{"compound": "reaction Ir(EtCp)(chd)(g) + 13 NH3(g) → Ir(s) + 13 HCN(g) + 43/2 H2(g)", "system": "chd: 1,3-cyclohexadiene", "method": "r2SCAN+rVV10//rev-vdW-DF2", "remark": "this method missed its lab check, putting depositions too far uphill", "reaction energy without zero-point or thermal corrections [eV]": 30.72, "reaction free energy at 200 °C with each gas at 1 bar [eV]": 12.48, "reaction free energy at 300 °C with each gas at 1 bar [eV]": 9.72, "reaction free energy at 400 °C with each gas at 1 bar [eV]": 6.90}
{"compound": "hybrid organosilica glass (SiCOH) with CH2 substituted for one in four bridging oxygens (simulation cell Si32C16O48H32)", "system": "one NH3 molecule, most stable site in a single supercell, center 2.35 Å from the nearest unperturbed host atom, shortest guest–host distance d(H–O) = 2.16 Å", "method": "r2SCAN+rVV10", "remark": "not checked against measurements; the glass is a bond-switching model", "solution energy (relative to the free gas, negative if bound) [eV]": -0.52, "zero-point energy correction to the solution energy [eV]": 0.06}
{"compound": "gas-phase reaction Y(NEtMe)3 → Y(NEtMe)2 + NEtMe", "method": "r2SCAN-D4//PBE0-D3(BJ)", "remark": "not checked against measurements", "bond dissociation enthalpy, ΔH_298 [kJ/mol]": 326.5}
{"compound": "ordered Hf0.5Zr0.5O2", "space_group": "Pc", "system": "substitutional sulfur on the oxygen site (S_O), chemically ordered alloy, most stable configuration at every charge state", "method": "DFT-r2SCAN", "remark": "not checked against measurements", "V_rel (q = +2, E_F = VBM) [Å3]": 13.9, "V_rel (q = +2, E_F = CBM) [Å3]": 18.1, "change in formation energy per unit tensile biaxial strain in the (001) plane for charge state +2 with the Fermi level at the valence band maximum [meV/%]": -235, "strain sensitivity of the charged-state formation energy at the VBM, q = +2, uniaxial tensile stress along [100], signed per unit tensile strain [meV/%]": -66}
{"compound": "amorphous In-Ga-Zn oxide (In:Ga:Zn = 2:2:1)", "system": "O atom (neighbours Ga at 1.93 Å (which has 6 O), In at 2.14 Å (6 O), In at 2.17 Å (5 O), In at 2.27 Å (6 O); 2.45 Å from the defect) at interstitial H (charge -1; as H on metal; nearest metals Zn at 1.9 Å, In at 1.9 Å, In at 2.1 Å, In at 3.2 Å and In at 3.3 Å)", "method": "HSE06 ΔSCF on r2SCAN geometries", "remark": "not checked against measurements; a learned potential made the glass; usually not the lowest form at this charge; without the cell's charged background, about 0.2 eV higher per unit of positive charge", "core-electron binding energy shift ΔCEBE of O 1s from the O mean in the defect-free film [eV]": -0.50}
{"compound": "atomic B adsorbed on Ru/Si-terminated CsCl-type RuSi(110)", "method": "RPBE//rev-vdW-DF2", "remark": "the same calculation in rev-vdW-DF2 missed its lab check", "ΔE_form (ref. BH3(g) and H2(g)) [eV]": 0.17}
{"compound": "bare monoclinic WO3(001)", "system": "ordered monolayer of the sulfonic acid C6H6O3S (R-SO3H → RSO3* + H*, R = phenyl, H* on a surface anion), 3.69 molecules per nm², 2 per cell", "method": "rev-vdW-DF2", "remark": "protons moved, so the layer isn't quite the equation's product", "number of adsorbate–surface bonds averaged over the molecules [per molecule]": 1, "average length of the bonds between the molecule's oxygen and surface tungsten [Å]": 2.33}
{"compound": "an isolated pair of neutral S and W atoms", "system": "lowest electronic state found, head-on collision, by centre-of-mass energy", "method": "scalar-relativistic ωB97M-V", "remark": "not checked against measurements; lacks spin-orbit coupling, which matters here", "distance of closest approach r_0 at E = 1 eV [Å]": 1.638, "distance of closest approach r_0 at E = 3 eV [Å]": 1.590, "distance of closest approach r_0 at E = 10 eV [Å]": 1.475, "distance of closest approach r_0 at E = 30 eV [Å]": 1.300, "distance of closest approach r_0 at E = 100 eV [Å]": 1.048, "distance of closest approach r_0 at E = 300 eV [Å]": 0.816}
{"compound": "electron-impact dissociative attachment of GaCl2(NH2) gas forming GaCl(NH2) and Cl⁻", "method": "PBE0-D3(BJ)//ωB97X-D3(BJ)", "remark": "not checked against measurements", "thermochemical threshold at 0 K [eV]": 0.77}
{"compound": "4H-SiC", "system": "substitutional magnesium on the silicon site complexed with interstitial hydrogen (Mg_Si–H_i), 4H polytype, charge +1, spin 1, on the quasi-cubic site of Si, about Cs symmetry, nucleus: C with 3 Si at 1.85 to 1.87 Å and 1 Mg at 2.13 Å, with the most spin, mean of 2 alike", "method": "r2SCAN on HSE06 geometries", "Voronoi spin population of the atom [electrons]": 0.383}
{"compound": "polar orthorhombic (Pca21) ZrO2 with Sc on 3.12% of the cation sites and Nb on 3.12% of the cation sites", "system": "stress-free, one quasi-random Zr30ScNbO64 cell, single domain, axis 1 the long one and 3 along the polarization as counted from fluorite", "method": "DFT-HSE06", "remark": "not checked against measurements", "C44 [GPa]": 89, "C55 [GPa]": 81, "C66 [GPa]": 120}
{"compound": "EtCOOH adsorbed on amorphous Al2O3 with 7.2 OH per nm²", "system": "0.90 intact molecules per nm²", "method": "r2SCAN+rVV10", "remark": "one small patch, and a learned potential made the glass; the surface is metastable, as it has a lower form", "shortest adsorbate–surface O–Al distance [Å]": 1.90, "shortest H···O hydrogen-bond distance in O-H···O, adsorbate as donor [Å]": 1.53, "maximum adsorption-induced O–H bond length change [Å]": 0.076, "maximum adsorption-induced C–O bond length change [Å]": -0.066}
{"compound": "thermal ALD process for MoSi2 with MoBr4 as the first precursor and SiH2I2 as the second reactant on Si-terminated tetragonal MoSi2(112)", "system": "doses: 10 Pa for 2 s then 100 Pa for 10 s, with 5 s purges", "method": "a mean-field microkinetic model on RPBE//rev-vdW-DF2 (worse than guessing on published processes)", "remark": "this model missed its lab check; growth from the precursor alone may be false; some by-products' volatility is assumed; no growth of MoSi2; that may be false, as this functional puts deposition too far uphill; not yet steady", "net Mo loading per cycle at T = 100 °C [atoms/nm²]": 0.00, "net Si loading per cycle at T = 100 °C [atoms/nm²]": -0.0054, "net Mo loading per cycle at T = 200 °C [atoms/nm²]": 0.00, "net Si loading per cycle at T = 200 °C [atoms/nm²]": -0.0064, "net Mo loading per cycle at T = 300 °C [atoms/nm²]": -0.020, "net Si loading per cycle at T = 300 °C [atoms/nm²]": -0.040}
{"compound": "CCHCHCHCCHCH2CO adsorbed on Rh(111)", "method": "rev-vdW-DF2", "sum of net atomic Bader charges over the adsorbate [e]": -0.88, "ΔΦ (after minus before adsorption) at one adsorbate per 1.01 nm² [eV]": -0.94, "highest harmonic vibrational frequency of the adsorbate [cm^-1]": 3065}
{"compound": "(101) face of alpha-cristobalite SiO2 carrying 4.9 hydroxyls per square nanometre as single silanols", "system": "O atom (in C4H12NO3Si; bonded to 2 O) of the adsorbed product of the step O-SiMe2(NMe2)* + O3 → O-SiMe(NMe2)(CH2-OOOH)* (earlier: SiMe2(NMe2)2 binds at O-H and loses NMe2 as HNMe2), coverage 0.61 × 10¹⁴ cm⁻²", "method": "HSE06 ΔSCF on r2SCAN+rVV10 geometries", "remark": "not checked against measurements; the product may have lower forms; less sure, as electrons probably drifted into a level that the hole pulls down", "core-level O 1s binding-energy shift (relative to O bonded to 2 O in gaseous O3) [eV]": -7.06}
{"compound": "OH- and NH-terminated β-Si3N4(0001) (6.0 OH/nm², 6.0 NH/nm²)", "system": "reaction O-H* + MoO2Br2 → O-MoO2Br* + HBr, 1.50 nm² periodic slab, gas held at 10 Pa", "method": "transition-state theory on ωB97M-V//r2SCAN+rVV10", "remark": "r2SCAN+rVV10 missed its lab check on sticking probabilities; the slab has a lower form", "k_B T² d ln k/dT for the reaction from the adsorbed state at 250 °C [eV]": 0.87, "lg(k/s⁻¹) for the reaction starting from the adsorbed state, 250 °C": 5.2, "lg(k_rev/s⁻¹), T = 250 °C": 8.5, "log10 of the reaction probability per surface collision at 250 °C": -6.0}
{"compound": "exchange reaction TiCl4(g) + AlH(CH3)2(g) → TiHCl3(g) + Al(CH3)2Cl(g)", "method": "ωB97X-D3(BJ)", "distance between the newly bonded Ti and H atoms in the first product [Å]": 1.65, "Mayer's bond order for the new titanium-hydrogen bond in the first-listed product": 0.97, "Hirshfeld stockholder charge on the first product's titanium atom [e]": 0.44, "r_Al–Cl (new bond in product 2) [Å]": 2.11, "Mayer bond order between the newly bonded Al and Cl atoms in the second product": 1.14, "Hirshfeld charge of the aluminum atom in the second product [e]": 0.58}
{"compound": "F-terminated Si0.5Ge0.5(100)-(2×1) surface with one F per dimer atom", "system": "etch step (*Ge)2SiF2 + HF(g) → (*Ge)SiF3 + *GeH (HF breaking the Si-Ge back bond; once the site has reacted with 1 F2), starting geometry around one Si atom: Si-F bonds of 1.58 and 1.59 Å, Si-Ge bonds of 2.37 and 2.37 Å, in a cell of 1.22 nm²", "method": "rev-vdW-DF2//r2SCAN+rVV10", "remark": "r2SCAN+rVV10 missed its lab check on barriers; one random arrangement of the alloy", "E_a from the adsorbed state [eV]": 1.35, "relative energy of the transition state, with the separated reactants as zero [eV]": 0.91, "energy barrier for the back reaction [eV]": 1.81}
{"compound": "Ni(C3H2O4)2(H2O)2²⁻ ion in water solution", "system": "octahedral, triplet, ligand bound by 4 carboxyl O; ligand, in any protonation state: malonate", "method": "ωB97M-V/SMD//B3LYP-D4 with no outer waters", "Ni charge in Knizia's intrinsic atomic orbital scheme [e]": 1.37, "mean intrinsic atomic orbital charge per malonate ligand [e]": -1.76, "mean IAO partial charge on the H₂O ligands [e]": 0.07, "q_IAO(most positive H) [e]": 0.427, "spin density condensed to the nickel atom": 1.76}
{"compound": "C2H2 adsorbate on a Ni/Si-terminated NiSi(010) slab (bulk axes b < a < c)", "method": "rev-vdW-DF2", "remark": "this method missed its lab check on binding energies", "harmonic Gibbs free energy of adsorption at 10 Pa and 200 °C [eV]": -1.47, "harmonic Gibbs free energy of adsorption at 10 Pa and 300 °C [eV]": -1.21, "harmonic Gibbs free energy of adsorption at 10 Pa and 400 °C [eV]": -0.95}
{"compound": "Cu(111) (clean surface)", "system": "reaction [C5H7O2]* + HfCp(NMe2)3 → NMe2* + [C5H7O2]Hf(C5H5)(NMe2)2* (HfCp(NMe2)3 = (cyclopentadienyl)tris(dimethylamido)hafnium) at a full inhibitor layer of acetylacetone (enol) (bound by Hacac → C5H7O2* + ½ H2; 2.7 per nm²), less one molecule per cell,, 1.48 nm² supercell", "method": "r2SCAN+rVV10", "remark": "an unconfirmed saddle", "Bader charge of the reacting Cu atom at the transition state [e]": 0.22, "Bader charge of the reacting O atom at the transition state [e]": -1.27, "Bader charge of the reacting Hf atom at the transition state [e]": 2.42, "Bader charge of the reacting N atom at the transition state [e]": -1.07}
{"compound": "gas-phase dissociation AlCl2(OiPr)⁺ → AlCl2 + OiPr⁺ (rearranged)", "method": "ωB97M-V//ωB97X-D3(BJ)", "remark": "not checked against measurements", "dissociation energy D_0 [eV]": 0.70}
{"compound": "amorphous multicomponent oxide with In, Ga and Zn cations in a mole ratio of 2:1:2", "system": "O atom (neighbours Zn at 1.97 Å (which has 4 O), Zn at 2.04 Å (5 O), In at 2.11 Å (5 O), In at 2.18 Å (6 O)), sample 4, generated by quenching, no defect introduced, smeared by 1 eV, energy axis anchored to the peak position measured for ZnO", "method": "r2SCAN with half a core hole", "remark": "not checked against measurements; a learned potential made the glass", "absolute height of the 1st of 2 peaks in the oxygen K-edge absorption spectrum [Mb]": 1.26, "σ_peak (O K-edge, 2nd of 2 peaks) [Mb]": 1.01}
{"compound": "amorphous multicomponent oxide with In, Ga and Zn cations in a mole ratio of 1:1:2", "system": "Zn atom (bonded to 4 O; 3.05 Å from the defect) at interstitial H (charge +1; as a hydroxyl; nearest metals Zn at 2.2 Å, Zn at 2.5 Å, Zn at 2.5 Å, In at 2.7 Å and Zn at 3.1 Å)", "method": "DFT-r2SCAN", "remark": "not checked against measurements; a learned potential made the glass; without the cell's charged background, about 0.2 eV higher per unit of positive charge; with the core hole its sign may differ", "initial-state Zn 1s core-level binding energy shift relative to the Zn average in the defect-free film [eV]": -0.47, "initial-state Zn 1s core-level binding energy shift relative to the same atom in the defect-free structure [eV]": 0.13}
{"compound": "amorphous multicomponent oxide with In, Ga and Zn cations in a mole ratio of 1:3:2", "system": "O atom (bonded to 1 In, 1 Ga and 1 Zn; 2.91 Å from the defect) at interstitial H (charge -1; as H on metal; nearest metals Zn at 1.7 Å, Zn at 2.1 Å, Ga at 2.5 Å, In at 3.2 Å and Zn at 3.4 Å)", "method": "HSE06 on r2SCAN geometries", "remark": "such values missed their lab check; a learned potential made the glass; usually not the lowest form at this charge", "C_Q(¹⁷O) [MHz]": 5.77}
{"compound": "the reaction CH3CH(CH3)OH* → CH3CH(CH2)OH* + H* on Co(0001)", "method": "harmonic transition-state theory on r2SCAN+rVV10//rev-vdW-DF2", "remark": "the same calculation in rev-vdW-DF2 missed its lab check on barriers", "200 °C forward rate constant, log10(k/s⁻¹)": 3.4, "300 °C forward rate constant, log10(k/s⁻¹)": 4.9, "400 °C forward rate constant, log10(k/s⁻¹)": 6.0, "log10 of the reverse reaction rate per site in s⁻¹ at unit coverages and 300 °C": 4.9, "base-10 logarithm of the reactive sticking coefficient at 300 °C": -4.6}
{"compound": "atomic B on the stepped Mo(321) surface", "system": "B coverage 1.8 atoms/nm², lowest-energy site", "method": "rev-vdW-DF2", "lowest of the three vibrational frequencies of B (host atoms fixed) [cm^-1]": 310, "middle of the three vibrational frequencies of B (host atoms fixed) [cm^-1]": 363, "B local vibrational mode (LVM) frequency, highest of three, host frozen [cm^-1]": 488}
{"compound": "TiSi2", "space_group": "Fddd", "system": "interstitial phosphorus (P_i), another low site, P takes a site of Si and pushes that atom out, P next to 5 Si and 5 Ti, host Si displaced off the lattice sites, 0.21 Å from the nearest ideal Si site", "method": "DFT-r2SCAN", "remark": "rough, from a coarse k-mesh", "defect relaxation volume [Å3]": 16.3}
{"compound": "gas-phase decomposition of the Sc(NCO)3⁻ anion to NCO⁻ and neutral Sc(NCO)2", "method": "ωB97M-V//ωB97X-D3(BJ)", "remark": "not checked against measurements", "dissociation energy D_0 [eV]": 3.66}
{"compound": "gaseous BHF2", "system": "name: difluoroborane", "method": "ωB97M-V without VV10//ωB97X-D3(BJ)", "dipole moment [D]": 0.92}
{"compound": "the gas-phase dissociation CuH(dmap) → CuH + dmap", "system": "dmap: 1-dimethylamino-2-propoxo", "method": "ωB97M-V//ωB97X-D3(BJ)", "remark": "not checked against measurements", "bond strength (BDE, 0 K) [eV]": 2.66}
{"compound": "sphalerite-type GaN with Sc occupying 29.2% of the cation sublattice", "system": "fully relaxed Ga34Sc14N48 supercell, one special quasi-random structure", "method": "HSE06 on r2SCAN+rVV10 geometries", "remark": "not checked against measurements", "valence-band-edge shift from the wurtzite phase, referenced to the anions [eV]": -0.12, "ΔE_c relative to wurtzite (anion-aligned) [eV]": -0.22}